Computed values

According to r²SCAN, CuPt-type AgPd has a mean Bader charge (Pd) of -0.13 e and a mean Bader charge (Ag) of 0.13 e.
At the r2SCAN+rVV10 level, AlGaTe3 in Cc shows a bulk modulus of 31 GPa.
At the r2SCAN+rVV10 level, Y2PmK3Se6 in C2/m shows a nearest neighbours (Y–Se) of 2.88 Å, a nearest neighbours (Pm–Se) of 2.94 Å and a nearest neighbours (K–Se) of 3.25 Å.
At the r²SCAN level, ZnPdRhZr in I-4m2 shows a states at the Fermi level of 0.32 per eV per atom.
At the r²SCAN level, praseodymium hexaboride (PrB6) in Pm-3m shows a field gradient Vzz (Pr) of 0.00 ×10²¹ V/m², a field gradient Vzz (B) of -1.07 ×10²¹ V/m², a field gradient's asymmetry (B) of 0.00, a quadrupole coupling size (B) of 1.05 MHz and a highest NQR line (B) of 0.525 MHz.
According to r²SCAN, Ti3MoC3 in Cmcm has a permittivity at 633 nm (ε1) of 4.9 and a permittivity at 633 nm (ε2) of 19.
At the r²SCAN level, ZnFe14Ge in Cmmm shows a mean Bader charge (Fe) of 0.04 e, a mean Bader charge (Zn) of -0.09 e and a mean Bader charge (Ge) of -0.48 e.
According to r²SCAN, GaNiLa2Si2 in Imm2 has a mean Bader charge (La) of 1.48 e, a mean Bader charge (Ni) of -0.67 e, a mean Bader charge (Ga) of -0.57 e and a mean Bader charge (Si) of -0.87 e.
At the r²SCAN level, SnMn2 in P6_3/mmc shows a magnetic moment of 0.00 μB/atom. As measured, it has a saturation moment per atom of 0.9 μB.
According to r²SCAN, Al2Cu3Se6 in I-42d (remark: metallic, and in good metals electrons carry most of the heat) has a bulk over shear modulus of 2.75, a longitudinal sound speed of 3.70 km/s, a transverse sound speed of 1.83 km/s, a mean sound speed of 2.05 km/s, a Debye temperature of 217 K and a minimum lattice thermal conductivity of 0.52 W/(m K).
According to r2SCAN+rVV10, Ba6Ag2Al in Fmmm has a resistivity times mean free path along worst axis of 30.1 ×10⁻¹⁶ Ω m² and a spin polarisation of current of 1 %.
At the r²SCAN level, SnAgTeO6 in C2/c shows a mean Bader basin volume (Ag) of 16.1 Å³, a mean Bader basin volume (Sn) of 10.2 Å³, a mean Bader basin volume (Te) of 8.6 Å³ and a mean Bader basin volume (O) of 13.6 Å³.
At the r2SCAN+rVV10 level, C8H6ClNO2 in P212121 shows a formation energy of -0.25 eV/atom.
According to r²SCAN, Pt4ZnAl3 in I4/mmm has an interband ε2 (0.5 eV) of 31, an interband ε2 (0.75 eV) of 17, an interband ε2 (1 eV) of 11, an interband ε2 (1.25 eV) of 9.0, an interband ε2 (1.5 eV) of 7.4 and an interband ε2 (2 eV) of 8.3.
At the r2SCAN shifted to the HSE06 gap level, picromerite (K2Mg(SO4)2·6H2O) shows a refractive index at 589 nm (nearly perpendicular to the bc plane) of 1.49, a refractive index at 589 nm (along b) of 1.49 and a refractive index at 589 nm (at 3° from c) of 1.50. As measured, it has a refractive index of 1.47 (picromerite, at 589 nm, mean index).
At the r²SCAN level, Al2Pd4YLa in P-6m2 shows a mean Bader charge (La) of 1.53 e, a mean Bader charge (Y) of 1.76 e, a mean Bader charge (Pd) of -1.52 e and a mean Bader charge (Al) of 1.39 e.
At the r²SCAN level, In2PbK2O6 in C2/m shows an energy above hull of 0.0 meV/atom, a cohesive energy of 4.02 eV/atom, a density of 5.74 g/cm³ and a formation energy with spin-orbit coupling of -1.602 eV/atom.
At the r²SCAN level, ZnLi2Cs2F6 in R-3m shows a field gradient Vzz (Cs) of 6.28 ×10²¹ V/m², a field gradient's asymmetry (Cs) of 0.00, a quadrupole coupling size (Cs) of 0.521 MHz, a highest NQR line (Cs) of 0.112 MHz, a field gradient Vzz (Li) of 0.46 ×10²¹ V/m² and a field gradient's asymmetry (Li) of 0.00.
At the r²SCAN level, Hf4As3P in P-3m1 shows a reflectance (450 nm) of 40 %, a reflectance (550 nm) of 49 %, a reflectance (633 nm) of 52 % and a reflectance (650 nm) of 53 %.
At the r²SCAN level, RhAgF4 in C2/c shows an electron effective mass of 2.80 m_e.
According to r2SCAN+rVV10, Tc2O5F4 in P2_1/c has a mean Bader basin volume (Tc) of 9.4 Å³, a mean Bader basin volume (O) of 15.9 Å³ and a mean Bader basin volume (F) of 13.5 Å³.
At the r²SCAN level, Rh5MoNb4 in Pmmm shows an elastic constant (C11) of 419 GPa, an elastic constant (C12) of 179 GPa, an elastic constant (C13) of 135 GPa, an elastic constant (C22) of 411 GPa, an elastic constant (C23) of 178 GPa and an elastic constant (C33) of 393 GPa.
At the r2SCAN+rVV10 level, Pb3SeS2 in C2/c shows a nearest neighbours (Pb–S) of 2.94 Å and a nearest neighbours (Pb–Se) of 3.03 Å.
According to r²SCAN, Zn5Cu4Rh in P4/mmm has a width of hyperbolic range of 0.00 eV and a mean interband ε2 from 800 to 2500 nm of 40.
At the r²SCAN level, AuAgHf4N2 in Amm2 shows a states at the Fermi level of 0.27 per eV per atom.
According to r²SCAN, CrTa2 in Cmcm has a volume of 15.8 Å³/atom.
At the r²SCAN level, AuMo2Nb3 in P4/mmm shows a mean Bader charge (Nb) of 0.78 e, a mean Bader charge (Mo) of -0.54 e and a mean Bader charge (Au) of -1.26 e.
At the r²SCAN level, Ga3Au4Ca2Ge in P-4m2 shows a permittivity at 633 nm (ε1) of -14 and a permittivity at 633 nm (ε2) of 14.
According to r²SCAN, AgPt2Rh in R-3m has a nearest neighbours (Rh–Pt) of 2.74 Å and a nearest neighbours (Ag–Ag) of 2.76 Å.
At the r²SCAN level, Na2MgZrS4 in P2/m shows a formation energy of -1.70 eV/atom.
According to r2SCAN+rVV10, lanthanum diselenide (LaSe2) in Pma2 has a distance to the next valence band of 0.00 eV.
At the r²SCAN level, CuIr2Mg3 in Cmmm shows a width of hyperbolic range of 0.00 eV and a mean interband ε2 from 800 to 2500 nm of 37.